Simulation summary

HSE06 run on Cd6S2Se3Te [P3m1], neutral Cd vacancy (site 6 of 6), 48-atom cell finished: calculated gap between filled and empty levels = 0.000 eV
HSE06 run on Ca1 Cu1 In1 [#189], (10-10) surface plane, t_film = 6.4 Å (remark: doubtful) finished: density of states within about 0.2 eV of the Fermi level = 0.413 states/eV per atom
HSE06 run on Co1 Ni4 Pd3 [#12], Zn substituting for Co, on 1 of 4 sublattice sites finished: largest spin moment on one atom = 2.372 μB
TM run on Ge2 Mo1 [#180], (0001) surface plane, t_film = 9.0 Å (remark: doubtful: it includes the strain energy of another functional's geometry) finished: surface energy = 1.88 J/m²